DFT results

TASK run on Cd₄SSeTe₂ [I4̄2m, tetragonal] finished: electron effective mass m* = 0.15 m_e
r2SCAN meta-GGA run on Ag₄Au₂TaNbSe₈ [P4̄m2, tetragonal] finished: electron effective mass m* = 0.41 m_e
DFT-LDA run on Na₂SnGeBr₆ [R3, rhombohedral] (remark: doubtful) finished: electron effective mass m* = 0.55 m_e
r2SCAN meta-GGA run on Al₇P₄Sb₂As [P1, triclinic] (remark: doubtful) finished: electron effective mass m* = 0.32 m_e
r2SCAN meta-GGA run on Ac₄N₂S₃ [C2/m, monoclinic] finished: electron effective mass m* = 0.92 m_e
DFT (PBEsol) run on K2PbI4 [C2/m] finished: electron effective mass m* = 0.47 m_e
DFT-LDA run on NaLi3TiS4 [P-43m] finished: electron effective mass m* = 1.66 m_e
HSE06 hybrid DFT run on PbHg₃Se₂Te₂ [Cm, monoclinic] finished: electron effective mass m* = 0.22 m_e
OFR2 run on KRbCdFCl3 [Imm2] finished: electron effective mass m* = 0.47 m_e
HSE06 hybrid DFT run on Mg₃Hg₂Te₅ [R3m, rhombohedral] finished: electron effective mass m* = 0.10 m_e
mTASK run on In2AlAs3 [C2221] finished: electron effective mass m* = 0.09 m_e
DFT (PBEsol) run on GaAsO₃ [R3m, rhombohedral] finished: electron effective mass m* = 0.36 m_e